Computed values

tetragonal Mg$_2$SO in No. 123 | PBEsol | a 3.401 angstrom | c-axis length 4.756 angstrom | density 2.917 g/cm3 | mean nearest-neighbour (NN) spacing 2.378 angstrom | shortest bond length from S to its first coordination sphere 2.378 angstrom | longest S–neighbour distance in the first coordination sphere 2.405 angstrom